Simulation summary

hybrid DFT (HSE06) predicts that Ca₂Au₂AsSb (space group P3m1) ((0001) plane strained biaxially by +2%) has a calculated bandgap energy of 0.00 eV.